Calculated properties

Pd2Au3AgIn3 in P-62m, V_Au× defect, 27-atom supercell by r2SCAN meta-GGA => mean outward shift of the defect site's first shell of neighbours -0.073 Å, largest shift of a host atom 0.234 Å
In6GaTe6Se in Cm, neutral Te vacancy (site 4 of 6), 42-atom cell by GGA-PBEsol => mean outward shift of the defect site's first shell of neighbours -0.529 Å, largest shift of a host atom 1.314 Å
MgCdZn6O8 in Pm, V_O× defect (site 1 of 8), 32-atom supercell by r2SCAN meta-GGA => mean outward shift of the defect site's first shell of neighbours -0.169 Å, largest shift of a host atom 0.458 Å
Ba3ZrTi2O9 in P-3m1, V_Ba× defect (site 1 of 2), 30-atom supercell by r2SCAN meta-GGA => mean outward shift of the defect site's first shell of neighbours 0.027 Å, largest shift of a host atom 0.158 Å
CaPt2ZnSi in P4/nmm, neutral Si vacancy, 30-atom cell by r2SCAN meta-GGA => mean outward shift of the defect site's first shell of neighbours 0.042 Å, largest shift of a host atom 0.218 Å
Ga7P3As3Sb in Cm, V_P× defect (site 3 of 3), 42-atom supercell by r2SCAN meta-GGA => mean outward shift of the defect site's first shell of neighbours -0.142 Å, largest shift of a host atom 0.533 Å
Fe6Pt5Ni in Immm, neutral Pt vacancy (site 3 of 3), 36-atom cell by GGA-PBEsol => mean outward shift of the defect site's first shell of neighbours -0.039 Å, largest shift of a host atom 0.085 Å
UPS in P4/nmm, V_U× defect, 24-atom supercell by GGA-PBEsol => mean outward shift of the defect site's first shell of neighbours -0.072 Å, largest shift of a host atom 0.123 Å
ZnIn2Se4 in P-42m, neutral Se vacancy, 28-atom cell by r2SCAN meta-GGA => mean outward shift of the defect site's first shell of neighbours -0.106 Å, largest shift of a host atom 0.575 Å
orthorhombic perovskite BaTiO3, Ti_Ba× defect, 30-atom supercell by r2SCAN meta-GGA => mean outward shift of the defect site's first shell of neighbours -0.052 Å, largest shift of a host atom 0.282 Å
W2MoS5Te in P3m1, V_Mo× defect, 36-atom supercell by r²SCAN+D3(BJ) => mean outward shift of the defect site's first shell of neighbours 0.024 Å, largest shift of a host atom 0.067 Å
CaZn4Ge3 in P4/mmm, V_Ca× defect, 32-atom supercell by r2SCAN meta-GGA => mean outward shift of the defect site's first shell of neighbours -0.042 Å, largest shift of a host atom 0.083 Å
Al2B2P3Sb in R3m, P_Al× defect (3-fold site), 32-atom supercell by r2SCAN meta-GGA => mean outward shift of the defect site's first shell of neighbours 0.008 Å, largest shift of a host atom 0.104 Å
Nb6FeSn2 in P31m, Sn_Nb× defect (14-fold site), 27-atom supercell by r2SCAN meta-GGA (remark: doubtful: the result may have an error that comes from the set-up or the analysis) => mean outward shift of the defect site's first shell of neighbours 0.148 Å
Pd2Ni2GeSi in P4mm, V_Pd× defect (next to 4 Ge, 4 Ni, 4 Pd and 1 Si), 24-atom supercell by r2SCAN meta-GGA => mean outward shift of the defect site's first shell of neighbours -0.021 Å, largest shift of a host atom 0.037 Å
Sc9ZrAl2 in P4/mmm, Zr_Sc× defect (site 3 of 4), 24-atom supercell by r2SCAN meta-GGA => mean outward shift of the defect site's first shell of neighbours -0.026 Å, largest shift of a host atom 0.040 Å
TiNbMo6 in Amm2, neutral Ti-on-Nb antisite, 32-atom cell by r2SCAN meta-GGA => mean outward shift of the defect site's first shell of neighbours -0.002 Å, largest shift of a host atom 0.018 Å
ordered Rb0.5Na2.5As in Immm, V_As× defect, 32-atom supercell by r2SCAN meta-GGA => mean outward shift of the defect site's first shell of neighbours 0.171 Å, largest shift of a host atom 0.342 Å
Ta2NbV3N6 in P-6, neutral Ta vacancy (site 2 of 2), 36-atom cell by r2SCAN meta-GGA => mean outward shift of the defect site's first shell of neighbours 0.058 Å, largest shift of a host atom 0.119 Å
Ru2CoNi2Al3 in R3m, V_Ru× defect (14-fold site), 32-atom supercell by r2SCAN meta-GGA => mean outward shift of the defect site's first shell of neighbours -0.026 Å, largest shift of a host atom 0.139 Å
In2Ga5As6Sb in Cm, V_As× defect (site 4 of 6), 42-atom supercell by GGA-PBEsol => mean outward shift of the defect site's first shell of neighbours -0.359 Å, largest shift of a host atom 1.094 Å
In7P3As4 in Imm2, As_In× defect (site 2 of 4), 28-atom supercell by r2SCAN meta-GGA => mean outward shift of the defect site's first shell of neighbours -0.012 Å, largest shift of a host atom 0.036 Å
MgHgZn3Te5 in Cm, Mg_Zn× defect (site 3 of 3), 30-atom supercell by r2SCAN meta-GGA => mean outward shift of the defect site's first shell of neighbours 0.107 Å, largest shift of a host atom 0.128 Å
ordered AlAs0.5Sb0.5 in R-3m, V_Al× defect, 28-atom supercell by r2SCAN meta-GGA => mean outward shift of the defect site's first shell of neighbours -0.090 Å, largest shift of a host atom 0.399 Å